DFT results

BEEF-vdW gives a substitutional chromium impurity (Cr_Co) in α-Co in P6_3/mmc, #194 (1-in-36 replacement) (remark: doubtful) a DOS near EF (about ±0.4 eV) of 0.939 states/eV per atom, a spin polarization around the Fermi energy of -55.99 %, a total spin magnetic moment of the cell of 51.61 μ_B and a largest local magnetic moment (spin contribution) of 2.116 μ_B.
r2SCAN meta-GGA predicts that a germanium-on-silicon substitution (Ge_Si) in Pd13Si2 in P-1, #2 (1-in-4 replacement) has a DOS near EF (about ±0.4 eV) of 0.792 states/eV per atom.